{"formula": "Re2SSe2Te", "sg": "P-1", "xc": "HSE06+D3", "unit-cell edge length a [Å]": 6.591, "lattice parameter b [Å]": 6.782, "c [Å]": 6.751, "crystal density [g cm⁻³]": 8.957, "average nearest-neighbor distance ⟨dNN⟩ [Å]": 2.428, "mean spacing of neighbouring layers [Å]": 6.534}